CuAu-type copper indium diselenide, neutral missing selenium atom, 32-atom cell; r2SCAN meta-GGA; computed widest gap in the density of states around EF: 0.430 eV; computed occupied-unoccupied gap: 0.430 eV; vs measured: undoped CuInSe2 (chalcopyrite, I-42d): band gap 1.02 eV (300 K)